With TASK, we obtain for O_i point defect near the SiO<sub>2</sub>-on-Si<sub>3</sub>N<sub>4</sub> interface (site in a-Si<sub>3</sub>N<sub>4</sub> at 2.4 Å from interface no. 1, coordinated by 2 Si in the 0 state and by 2 Si in the -2 state) (remark: one site in one model; the same calculation in HSE06 missed its lab check) a transition level above valence band of amorphous Si3N4 (0/-2) of 1.15 eV.